## PF3 adsorbed on Ru/Si-terminated CsCl-type RuSi(110), simulation cell of 0.97 nm² in the surface plane
harmonic free energies on RPBE//rev-vdW-DF2 results
remark: not checked against measurements; rough, and ignores reactions
equilibrium coverage (200 °C, under 10 Pa of PF3): 0.0 per nm²
equilibrium coverage (300 °C, under 10 Pa of PF3): 0.0 per nm²
equilibrium coverage (400 °C, under 10 Pa of PF3): 0.0 per nm²

## rutile SnO2 (P42/mnm), Si migration by the vacancy mechanism, path: the lowest for long-range travel along one line, on Sn's site, paired with a vacancy of Sn, charge -4
HSE06 results
remark: not checked against measurements
migration barrier: 2.32 eV